DFT results

1. F⁻ formation from gaseous WHF by electron-induced ion-pair dissociation, leaving WH⁺: ωB97M-V//ωB97X-D3(BJ) (remark: not checked against measurements) E$_{th}$ (thermochemical, 0 K) 10.30 eV
2. gas-phase dissociative electron attachment e⁻ + SbMe2(NCO) → SbMe(NCO)⁻ + CH3: ωB97M-V//ωB97X-D3(BJ) (remark: not checked against measurements) E$_{th}$ (thermochemical, 0 K) 1.01 eV
3. TiFCl$_2$ + Cl⁻ channel of DEA to gaseous TiFCl$_3$: PBE0-D3(BJ)//ωB97X-D3(BJ) (remark: not checked against measurements) E$_{th}$ (thermochemical, 0 K) 0.31 eV
4. gas-phase dissociative ionization e⁻ + GaH2(NHtBu) → GaH2 + NHtBu⁺ (rearranged) + 2 e⁻: ωB97M-V//ωB97X-D3(BJ) (remark: not checked against measurements) E$_{th}$ (thermochemical, 0 K) 8.61 eV
5. gas-phase electron-impact dissociative ionization e + C$_2$F$_5$ → CF$_3$CF⁺ + F + 2e, parent molecule: pentafluoroethyl radical: CCSD(T)//ωB97X-D3(BJ) (remark: not checked against measurements) E$_{th}$ (thermochemical, 0 K) 15.17 eV
6. gas-phase dissociative ionization e⁻ + WO2Me2 → W(O)Me2⁺ + O + 2 e⁻: B2GP-PLYP-D3(BJ)//ωB97X-D3(BJ) (remark: not checked against measurements) E$_{th}$ (thermochemical, 0 K) 15.12 eV
7. the gas-phase dissociative electron attachment e⁻ + W(NH2)3 → W(NH2)2 + NH2⁻: B2GP-PLYP-D3(BJ)//ωB97X-D3(BJ) (remark: not checked against measurements; a ground state's spin is unsure) E$_{th}$ (thermochemical, 0 K) 3.55 eV
8. gas-phase dissociative ionization e⁻ + Ru(Me-amd)2(CO)2 → Ru(Me-amd)2(CO) + CO⁺ + 2 e⁻, Me-amd: N,N'-dimethylacetamidinato: PBE0-D3(BJ)//ωB97X-D3(BJ) (remark: not checked against measurements) E$_{th}$ (thermochemical, 0 K) 15.87 eV
9. gas-phase dissociative ionization e⁻ + CH2tBu → Me2C=CH2 + CH3⁺ + 2 e⁻, parent molecule: neopentyl radical: r2SCAN-D4//ωB97X-D3(BJ) (remark: not checked against measurements) E$_{th}$ (thermochemical, 0 K) 10.99 eV
10. gas-phase dissociative electron attachment e⁻ + SiMe3(Me-amd) → SiMe3⁻ + Me-amd, Me-amd: N,N'-dimethylacetamidinato: PBE0-D3(BJ)//ωB97X-D3(BJ) (remark: not checked against measurements) E$_{th}$ (thermochemical, 0 K) 3.17 eV
11. gas-phase dissociative ionization e⁻ + C6H5Br → C6H4Br⁺ (SMILES Brc1[c]cccc1) + H + 2 e⁻, parent molecule: bromobenzene: PBE0-D3(BJ)//ωB97X-D3(BJ) E$_{th}$ (thermochemical, 0 K) 13.29 eV
12. gas-phase dissociative ionization e⁻ + SiF3(StBu) → SiF2(StBu) + F⁺ + 2 e⁻: PBE0-D3(BJ)//ωB97X-D3(BJ) (remark: not checked against measurements) E$_{th}$ (thermochemical, 0 K) 24.02 eV